{"formula": "atomic H on CO-precovered (3.4 nm⁻²) Co/Si-terminated CoSi(100)", "case": "cell cross-section 1.17 nm^2", "xc": "rev-vdW-DF2", "remark": "this method missed its lab check on clean surfaces", "formation energy referenced to gas-phase H2 [eV]": -0.22, "change in adsorbate binding energy from the clean surface (positive = weakened, negative = strengthened) [eV]": 0.01}
{"formula": "interstitial O atom in the vicinity of the a-HfO2/a-InGa3Zn2O8 interface", "case": "on the a-HfO2 side, 0.7 Å from interface 1, bonds: 2 O at charge +2, 2 Hf and 2 Zn at charge -2", "xc": "HSE06", "remark": "one site in one model; includes a wider rearrangement of the stack; not converged with the cell's size; this method missed its lab check", "U_eff = E(q+1) + E(q−1) − 2E(q) at q = +1 [eV]": 0.07, "U_eff = E(q+1) + E(q−1) − 2E(q) at q = 0 [eV]": 1.08, "U_eff = E(q+1) + E(q−1) − 2E(q) at q = -1 [eV]": -0.85}
{"formula": "C-for-Si substitution at the NiSi2(111)/3C-SiC(111) coincidence-lattice interface with Si/Si terminations", "case": "solute at an Si site, 1.1 Å from the interface plane, 1.13 nm² of interface per solute atom, matching 9:13 surface unit cells, rotated 13.9°, SiC at 2.9% and 2.9% strain", "xc": "r2SCAN", "remark": "not checked against measurements; an idealized interface, with no sites tried inside the SiC", "segregation energy from its most stable form, off the lattice sites beside an empty Si site, in bulk NiSi2 (negative if bound) [eV]": -1.25}
{"formula": "intermediate in the gas-phase formation of WBr4Cl and BBrCl2 from WBr5 and BCl3 via ligand exchange", "case": "doublet, old and new bonds simultaneously present", "xc": "ωB97X-D3(BJ)", "W-Br bond length (bond that breaks during the reaction) [Å]": 2.62, "Mayer bond order of the reaction's scissile W–Br bond": 0.59, "B-Cl bond length (bond that breaks during the reaction) [Å]": 1.94, "Mayer bond order of the reaction's scissile B–Cl bond": 0.82, "W-Cl internuclear distance for the bond formed in going from reactants to products [Å]": 2.53, "W-Cl Mayer bond order (bond formed by the reaction)": 0.54}
{"formula": "Si0.5Ge0.5(100)-(2×1) surface, each dimer atom capped by one Cl", "case": "etch step (*Si)2(*SiCl)GeCl + Cl(g) → (*Si)(*SiCl)GeCl2 + *Si• (Cl• breaking the Ge-Si back bond, from the Ge side), initial bond lengths at one Ge site: Ge–Cl 2.16 Å, Ge–Si 2.40, 2.41, 2.46 Å, cell area 1.22 nm²", "xc": "r2SCAN+rVV10", "remark": "not checked against measurements; one random arrangement of the alloy; without the halogen atom's spin-orbit coupling", "reactant adsorption energy before reaction (negative means binding) [eV]": -0.31}
{"formula": "gaseous Ir(acac)(chd)", "case": "name: (acetylacetonato)(1,3-cyclohexadiene)iridium", "xc": "G0W0@ωB97X-D3(BJ)//ωB97X-D3(BJ)", "remark": "not checked against measurements", "vertical ionization energy from occupied level 13 (counted from the HOMO, degenerate levels as one) [eV]": 14.0, "vertical ionization energy from occupied level 14 (counted from the HOMO, degenerate levels as one) [eV]": 14.3, "vertical ionization energy from occupied level 15 (counted from the HOMO, degenerate levels as one) [eV]": 14.5, "vertical ionization energy from occupied level 16 (counted from the HOMO, degenerate levels as one) [eV]": 15.0, "vertical ionization energy from occupied level 17 (counted from the HOMO, degenerate levels as one) [eV]": 15.3, "vertical ionization energy from occupied level 18 (counted from the HOMO, degenerate levels as one) [eV]": 16.1}
{"formula": "ferroelectric orthorhombic O2Zr", "case": "Na atom occupying a Zr lattice site (Na_Zr)", "xc": "HSE06", "highest stable defect charge state [e]": 1, "minimum stable charge state [e]": -3}
{"formula": "the reaction 7 HfSi(s) + SiH3N(CH3)2(g) → 4 HfSi2(s) + 2 HfC(s) + HfN(s) + 9/2 H2(g)", "xc": "optB88-vdW//rev-vdW-DF2", "remark": "not checked against measurements", "electronic energy of reaction [eV]": -2.41, "reaction free energy at 200 °C with each gas at 1 bar [eV]": -4.95, "reaction free energy at 300 °C with each gas at 1 bar [eV]": -5.31, "reaction free energy at 400 °C with each gas at 1 bar [eV]": -5.69}
{"formula": "bare hexagonal La2O3(0001)", "case": "ordered monolayer of the carboxylic acid C19H38O2 (R-COOH → RCOO* + H*, R = octadecyl, H* on a surface anion), 3.74 molecules per nm², 2 per cell", "xc": "optB88-vdW on rev-vdW-DF2 geometries", "remark": "this kind of calculation missed its lab check; such changes were mostly too negative; includes a rearrangement of the surface", "Φ_coated − Φ_uncoated (step in E_vac at zero band bending) [eV]": -0.97}
{"formula": "reaction cyclo[C(CH3)(NCH3)N(CH3)SiH]* → SiHC(CH3)(NCH3)2* on Ni/Si-terminated NiSi(010) (axes b < a < c)", "xc": "harmonic transition-state theory on r2SCAN+rVV10//rev-vdW-DF2", "remark": "the same calculation in rev-vdW-DF2 missed its lab check on barriers", "base-10 logarithm of the forward reaction rate constant in s⁻¹ at 200 °C": 10.2, "base-10 logarithm of the forward reaction rate constant in s⁻¹ at 300 °C": 10.7, "base-10 logarithm of the forward reaction rate constant in s⁻¹ at 400 °C": 11.1, "decadic logarithm of the backward rate coefficient in s⁻¹ at 300 °C": 9.1}
{"formula": "hydroxylated β-Ga2O3(010) with 5.8 terminal OH nm⁻² plus 5.8 bridging OH nm⁻²", "case": "reaction O-H* + SiCl4 → O-SiCl3* + HCl (first ligand exchange), slab area 1.37 nm² per cell", "xc": "HSE06-D3(BJ)//r2SCAN+rVV10", "remark": "not checked against measurements; includes a rearrangement of the surface; other bonds change too", "E_ads before reaction (negative = bound) [eV]": -1.26}
{"formula": "otherwise clean Si0.75Ge0.25(001)-2×1", "case": "band of the Si-H stretch of SiH bonded to Ge and two Si (one mode per cell) at the reacting site before the step H* + H* → H2(g) (at the two atoms of one dimer (Si-H and Si-H)), supercell cross-section 2.4 nm²", "xc": "rev-vdW-DF2", "harmonic wavenumber [1/cm]": 2079}